Formula; Space group; Case; Theory; Remark; Surface energy [J/m2]
TiZnGa(112̄0); P6̄m2; 16.7 Å thick film; HSEsol; doubtful: it includes the strain energy of another functional's geometry; 1.67
MgLaSc₂Pd₄(112̄0); R3̄m; 9.1 Å thick film; PET-OMAD-S (machine-learned potential); -; 1.14
Mo₂Co₃Si₄(010); Imm2; 5.8 Å thick film; SevenNet-l3i5 (machine-learned potential); -; 2.19
BaMgCu(100); P4/nmm; 8.7 Å thick film; DFT-r2SCAN; -; 0.64
NiTaO₄(100); I4₁md; 9.8 Å thick film; PBEsol+U; doubtful: it includes the strain energy of another functional's geometry; 0.94
SrLaIr₂Ga₂(112̄0); P3̄m1; 8.6 Å thick film; DFT-r2SCAN; -; 1.06
CoNiSi₂(001); P2₁; 4.4 Å thick film; DFT-r2SCAN; -; 1.44
NbRuP(001); Pnma; 3.6 Å thick film; r2SCAN+D3(BJ)-ATM; -; 2.77
NbWMo₂C₂(001); P2₁; 6.1 Å thick film; SOGGA; doubtful: it includes the strain energy of another functional's geometry; 3.69
Mg4CuZn; I422; (100) surface, 16.4 Å film; DFT-r2SCAN; -; 1.05
InSn₂(001); I4/mmm; 22.1 Å thick film; DFT-PBEsol; -; 0.48
Ti₂Al(101̄0); P6₃/mmc; 11.7 Å thick film; DFT-HSE06; doubtful: it includes the strain energy of another functional's geometry; 2.42
HfTiSi; P4/nmm; (001) surface, 14.5 Å film; DFT-r2SCAN; -; 2.02
Sc₂CS(112̄0); P6₃/mmc; 6.8 Å thick film; SevenNet-l3i5 (machine-learned potential); -; 1.52
BaAgSn(100); P4/nmm; 7.3 Å thick film; DFT-r2SCAN; -; 0.63
TiNi₅(010); Cmmm; 10.5 Å thick film; DFT-r2SCAN; -; 2.33
Cu₂SnS₃(010); Fdd2; 5.7 Å thick film; PET-OMat-S (machine-learned potential); -; 0.40
Ca4Ir; I41/amd; (001) surface, 8.1 Å film; vdW-DF; doubtful: it includes the strain energy of another functional's geometry; 0.72
Cu₂Al₃(112̄0); P3̄m1; 6.1 Å thick film; DFT-PBEsol; -; 1.16
MoCr(110); Pm3̄m; 10.5 Å thick film; MACE-MPA-0 (machine-learned potential); -; 2.69
RbPbTlBr₆(112̄0); P312; 3.8 Å thick film; PBEsol+D3(BJ); doubtful: it includes the strain energy of another functional's geometry; 0.23
Pd₈SnAs₂(100); P1̄; 8.9 Å thick film; DFT-PBEsol; -; 1.31
Hf₂Ir(001); I4/mmm; 15.6 Å thick film; DFT-PBEsol; -; 2.22
BaPdZnAl(112̄0); R3m; 10.9 Å thick film; DFT (LDA); doubtful: it includes the strain energy of another functional's geometry; 0.98